Simulation summary

BaY2Se4 (#63); r2SCAN+rVV10; m_e* 0.48 m_e
RbCrSnCl6 (#149); r2SCAN+U+rVV10; m_e* 17.00 m_e
Rb2TcI2Br4 (C2/m); r2SCAN+rVV10; m_e* 3.70 m_e
Sr2PAt (R-3m); r2SCAN+rVV10; m_e* 0.45 m_e
K2AcPuSe4 (#10); r2SCAN+rVV10; m_e* 8.00 m_e
PbSnBr4 (#10); r2SCAN+rVV10; m_e* 0.43 m_e
LiGaSnF6 (#149); r2SCAN meta-GGA; m_e* 0.73 m_e
Tl2MnCl4 (#11); r2SCAN+U+rVV10; m_e* 0.63 m_e
HfZrRh2Sb2 (#160); r2SCAN meta-GGA; m_e* 1.40 m_e
LaAl4Cm3O12 (#155); r2SCAN meta-GGA; m_e* 24.00 m_e
SrMgSbI (R-3m); r2SCAN+rVV10; m_e* 0.38 m_e
LaCoB3O7 (Cmme); r2SCAN+U; m_e* 4.70 m_e